Formula, Space group, System, Functional, Remark, Result
B2NP, P-6m2, -, DFT (LDA), -, E_form 0.1 eV per atom
IrRh, Pmmm, -1.5% uniaxial strain along [001], optB88-vdW, -, N(E) within ~0.2 eV of EF 1.132 states/eV per atom
ordered NbS0.5Se1.5, No. 156, -, r2SCAN+rVV10, doubtful: it includes the strain energy of another functional's geometry, E_form -1.0 eV per atom
TiS2, -, "sheet, on the lattice of HfS2", DFT-PBE, -, E_vac − E_VBM 6.3 eV